Computed values

compound & case & theory & remark & transition-state energy relative to the gas-phase reactant [eV] \\
\hline
formation of CH$_{3}$CH(CH$_{3}$)O* and H* from CH$_{3}$CH(CH$_{3}$)OH* on the Ru(0001) slab with EtCp preadsorbed at a surface density of 1.9 nm⁻² & 1.59 nm² cell & r2SCAN+rVV10//rev-vdW-DF2 & the same calculation in rev-vdW-DF2 missed its lab check on clean surfaces' barriers; any barrier to entering the layer is left out & -0.41 \\